the reaction Co(CH2CHCH2)(CO)3* + H* → Co(CO)3* + CH3CHCH2* on Co/Si-terminated CoSi(100) precovered with 15.4 H per nm², 1.56 nm² cell by r2SCAN+rVV10//rev-vdW-DF2 (remark: the same calculation in rev-vdW-DF2 missed its lab check on clean surfaces' barriers; the clean surface's value is doubtful; the barrier may be too low, as DFT didn't follow the whole path; only an estimate, as no saddle converged; the slab's lower magnetic state isn't used; the clean surface's cell may differ in width; further bonds break past the saddle; it binds differently on the clean surface) -> TS energy shift, covered minus clean surface, gas-referenced 1.71 eV
reaction N2H4* → 2 NH2* on Rh(111) precovered with 1.3 hfac per nm², 1.57 nm² cell, hfac: hexafluoroacetylacetonate by optB88-vdW//rev-vdW-DF2 (remark: the same calculation in rev-vdW-DF2 missed its lab check on clean surfaces' barriers) -> activation energy from the adsorbed reactant 0.56 eV, activation energy of the reverse reaction from the separately adsorbed products 1.72 eV